DFT results

crystal & method & result \\
\hline
orthorhombic MoO₃(100)/cubic ScF₃(110) interface & r2SCAN+rVV10 with HSE06 band edges & Ev(MoO₃) - Ev(ScF₃) 1.78 eV; Ec(MoO₃) - Ec(ScF₃) -3.80 eV \\
Mo₃Ge–Ge(111) interface & r2SCAN with HSE06 band edges & n-type SBH 0.761 eV; p-type SBH -0.108 eV \\